[SevenNet-l3i5 (machine-learned potential)] monoclinic K2SnHfTe2Se2 [No. 10]: ΔHf = -0.96 eV/atom